According to CCSD(T)//ωB97X-D3(BJ), the gas-phase dissociation Sn(iPr)(NMe2) → Sn(NMe2) + iPr (remark: not checked against measurements) has a bond dissociation energy at 0 K of 2.15 eV.
According to CCSD(T)//ωB97X-D3(BJ), HfCl3(O2CH) → HfCl2(O2CH) + Cl (gas phase) (remark: not checked against measurements) has a bond dissociation energy at 0 K of 5.19 eV.
At the PBE0-D3(BJ)//ωB97X-D3(BJ) level, the gas-phase dissociation Mo(CO)5(SMe2) → Mo(CO)4(SMe2) + CO (remark: not checked against measurements) shows a bond dissociation energy at 0 K of 1.64 eV.
According to r2SCAN-D4//ωB97X-D3(BJ), the gas-phase dissociation BMe3(SMe2) → BMe3 + Me2S (remark: not checked against measurements) has a bond dissociation energy at 0 K of 0.33 eV.
According to B2GP-PLYP-D3(BJ)//ωB97X-D3(BJ), the gas-phase dissociation GeH3(hmds) → GeH2(hmds) + H (hmds: bis(trimethylsilyl)amido) (remark: not checked against measurements) has a bond dissociation energy at 0 K of 3.40 eV.
According to CCSD(T)//ωB97X-D3(BJ), the gas-phase dissociation MoCl3(NMe2) → MoCl3 + NMe2 (remark: not checked against measurements) has a bond dissociation energy at 0 K of 2.98 eV.
At the ωB97M-V//ωB97X-D3(BJ) level, the gas-phase dissociation RhCp(vtms)(CO) → RhCp(vtms) + CO (vtms: vinyltrimethylsilane) (remark: not checked against measurements) shows a bond dissociation energy at 0 K of 1.56 eV.
According to PBE0-D3(BJ)//ωB97X-D3(BJ), the gas-phase dissociation Pt(MeCp)HMe2 → Pt(MeCp)HMe + CH3 (remark: not checked against measurements) has a bond dissociation energy at 0 K of 2.28 eV.
At the r2SCAN-D4//ωB97X-D3(BJ) level, the gas-phase dissociation Cr(CO)4(N2) → Cr(CO)3(N2) + CO (remark: not checked against measurements) shows a bond dissociation energy at 0 K of 1.80 eV.
According to CCSD(T)//ωB97X-D3(BJ), the gas-phase dissociation GeH3(OSiMe3) → GeH3 + OSiMe3 (remark: not checked against measurements) has a bond dissociation energy at 0 K of 4.54 eV.
At the r2SCAN-D4//ωB97X-D3(BJ) level, the gas-phase dissociation RhCp(vtms) → Rh(vtms) + Cp (vtms: vinyltrimethylsilane) (remark: not checked against measurements) shows a bond dissociation energy at 0 K of 3.63 eV.
According to r2SCAN-D4//ωB97X-D3(BJ), the gas-phase dissociation PtCl2(PMe3) → PtCl2 + PMe3 (remark: not checked against measurements) has a bond dissociation energy at 0 K of 2.95 eV.
At the CCSD(T)//ωB97X-D3(BJ) level, the gas-phase dissociation RhCp(PH3) → Rh(PH3) + Cp (remark: not checked against measurements; a ground state's spin is unsure) shows a bond dissociation energy at 0 K of 3.11 eV.
At the ωB97M-V//ωB97X-D3(BJ) level, the gas-phase dissociation Cr(CO)5(NH3) → Cr(CO)4(NH3) + CO (remark: not checked against measurements) shows a bond dissociation energy at 0 K of 1.40 eV.
At the CCSD(T)//ωB97X-D3(BJ) level, the gas-phase dissociation CoCl2(NCMe) → CoCl2 + MeCN (NCMe: acetonitrile) (remark: not checked against measurements) shows a bond dissociation energy at 0 K of 0.93 eV.
At the PBE0-D3(BJ)//ωB97X-D3(BJ) level, the gas-phase dissociation NbF4(NEtMe) → NbF3(NEtMe) + F (remark: not checked against measurements) shows a bond dissociation energy at 0 K of 5.14 eV.
According to CCSD(T)//ωB97X-D3(BJ), the gas-phase dissociation TiCpF2 → TiCpF + F (remark: not checked against measurements) has a bond dissociation energy at 0 K of 6.26 eV.
At the PBE0-D3(BJ)//ωB97X-D3(BJ) level, the gas-phase dissociation WCl5(NMe3) → WCl5 + NMe3 (remark: not checked against measurements) shows a bond dissociation energy at 0 K of 1.04 eV.
At the ωB97M-V//ωB97X-D3(BJ) level, the gas-phase dissociation Nb(iPr)Cl4 → Nb(iPr)Cl3 + Cl (remark: not checked against measurements) shows a bond dissociation energy at 0 K of 3.03 eV.
According to PBE0-D3(BJ)//ωB97X-D3(BJ), the gas-phase dissociation NbF5(py) → NbF4(py) + F (py: pyridine) (remark: not checked against measurements) has a bond dissociation energy at 0 K of 5.24 eV.
According to CCSD(T)//ωB97X-D3(BJ), the gas-phase dissociation Te(NH2)(OtBu) → Te(NH2) + OtBu (remark: not checked against measurements) has a bond dissociation energy at 0 K of 2.50 eV.
At the r2SCAN-D4//ωB97X-D3(BJ) level, the gas-phase dissociation Ti(OMe)4(OMe2) → Ti(OMe)4 + Me2O (remark: not checked against measurements) shows a bond dissociation energy at 0 K of 0.37 eV.
At the B2GP-PLYP-D3(BJ)//ωB97X-D3(BJ) level, the gas-phase dissociation NbF5(NCMe) → NbF5 + MeCN (NCMe: acetonitrile) (remark: not checked against measurements) shows a bond dissociation energy at 0 K of 0.91 eV.
At the PBE0-D3(BJ)//ωB97X-D3(BJ) level, the gas-phase dissociation W(CO)4(py) → W(CO)3(py) + CO (py: pyridine) (remark: not checked against measurements) shows a bond dissociation energy at 0 K of 1.95 eV.